Calculated properties

Task: estimate the transition-state theory on r2SCAN+rVV10 result for the etch step (*O)3SiF + HBr(g) → (*O)2SiBrF + *OH (HBr breaking the Si-O back bond) on a-SiO<sub>2</sub> (4.1 OH/nm²) (at the silicon atom that originally has one 1.56 Å Si-F bond and 1.61, 1.62 and 1.63 Å Si-O bonds, losing the 1.63 Å bond, 1.45 nm² per cell) (remark: this method missed its lab check on barriers; one patch of a glass that a learned potential made; one site of one small amorphous model; the surface is metastable, as it has a lower form).
Answer: log10 of the rate of crossing the barrier in s⁻¹ (from the gas at 1 Torr, per free site, 25 °C) -12.2, log10 of the rate of crossing the barrier in s⁻¹ (from the gas at 1 Torr, per free site, 250 °C) -6.0, log10 of the rate of crossing the barrier in s⁻¹ (from the gas at 1 Torr, per free site, 600 °C) -2.6, log10 of the rate constant of crossing the barrier in s⁻¹ (from the adsorbed state, 25 °C) -11.3, log10 of the rate constant of crossing the barrier in s⁻¹ (from the adsorbed state, 250 °C) -1.5 and log10 of the rate constant of crossing the barrier in s⁻¹ (from the adsorbed state, 600 °C) 3.7

Task: estimate the transition-state theory on HSE06-D3(BJ)//r2SCAN+rVV10 result for the etch step (*Ge)2SiCl2 + HCl(g) → (*Ge)SiCl3 + *GeH (HCl breaking the Si-Ge back bond; once the site has reacted with 1 Cl2; Ge in place of three of the site's Si neighbours) on Si(100)-(2×1), with one Cl on each dimer atom (1.18 nm² cell) (remark: r2SCAN+rVV10 missed its lab check on barriers; a lower path may exist; includes the strain of a crowded layer).
Answer: log10 of the rate of crossing the barrier in s⁻¹ (from the gas at 1 Torr, per free site, 25 °C) -26.1, log10 of the rate of crossing the barrier in s⁻¹ (from the gas at 1 Torr, per free site, 250 °C) -13.9, log10 of the rate of crossing the barrier in s⁻¹ (from the gas at 1 Torr, per free site, 600 °C) -7.3, log10 of the rate constant of crossing the barrier in s⁻¹ (from the adsorbed state, 25 °C) -20.4 and log10 of the rate constant of crossing the barrier in s⁻¹ (from the adsorbed state, 250 °C) -7.3